First-principles data

[GGA-PBEsol] Cu2Sc2S3Se in C2: mean bond length between the Sc site and its 4 nearest neighbours = 2.469 Å
[GGA-PBE] cubic Rb4SeS4 in P-43m: E_form = -0.67 eV per atom
[PBE+D3(BJ)] defect chalcopyrite CdIn2Se4: energy relative to the I-42m phase = -0.29 meV atom⁻¹
[GGA-PBE] hexagonal intermetallic CuCo in P-6m2, lattice parameters set to RhCo values: density of states within about 0.2 eV of the Fermi energy = 1.062 states/eV per atom, mean Fermi speed = 3.026 10⁵ m/s, spin polarisation of the electronic states near the Fermi level = -67.63 %, largest atomic spin magnetic moment = 1.772 μ_B, direction-averaged ω_p = 6.215 eV, intraband plasma energy for polarisation parallel to the basal plane = 6.449 eV
[GGA-PBEsol] orthorhombic NbMnB4 (niobium manganese boride) in Pmmm, +3% axial strain along [010] at fixed cross-section: mean distance to the closest neighbouring atom = 1.935 Å, d_min(Mn–first shell) = 2.354 Å, distance from Mn to its farthest first-shell neighbor = 2.383 Å
[rSCAN] monoclinic Sc3InGa2N6 (scandium indium gallium nitride) in C2 (remark: doubtful: it includes the strain energy of another functional's geometry): E_form = -1.09 eV per atom
[GGA-PBEsol] trigonal InGaAlP3 (indium gallium aluminum phosphide) in P3m1 (remark: doubtful): average high-frequency dielectric constant = 10.07
[LDA] cubic intermetallic TaNbCo4 in F-43m, ε_[001] = +2%, uniaxial: density of states within about 0.2 eV of the Fermi energy = 1.558 states/eV per atom, largest atomic spin magnetic moment = 0.000 μ_B
[GGA-PBE] Ge2SSe, two-dimensional structure, biaxially strained in plane by +1% (remark: without LO-TO splitting): top zone-centre optical mode = 314 cm⁻¹
[MACE-MPA-0 (machine-learned potential)] hexagonal La2O3, (11-20) biaxial strain, ε = -4.5%: strain energy per atom = 30.03 meV atom⁻¹, avg. in-plane stress (+ = tension) = -6.835 GPa
[GGA-PBEsol] rhombohedral Li2TaNbO6 (lithium tantalum niobium oxide) in R3, (0001) biaxial strain, ε = -1.5% (remark: doubtful): direction-averaged hole mass m_h (harmonic mean) = 1.737 m_0
[GGA-PBEsol] hexagonal intermetallic CoNi4Cu5 in P-6m2, (0001) biaxial strain, ε = -3%: magnetic moment per atom = 0.15 μ_B/atom
[PET-OMat-S (machine-learned potential)] TaNbCN in P-6, +2% uniaxial strain along [0001], other dimensions held: strain energy per atom = 8.339 meV atom⁻¹, σ (uniaxial, tension positive) = 11.05 GPa
[RPBE] rutile WO2: density of states within about 0.2 eV of the Fermi energy = 0.314 states/eV per atom
[GGA-PBEsol] monoclinic NaNiO2 (sodium nickel oxide) in P2_1/c, (001) biaxial strain, ε = +1%: distance from Na to its farthest first-shell neighbor = 2.454 Å, lattice strain Δd/d_0 of the (001) planes = -0.748 %
[LDA+SOC] 1T-VS2 in P-3m1, on the lattice of TaS2: magnetic moment per atom = 0.10 μ_B/atom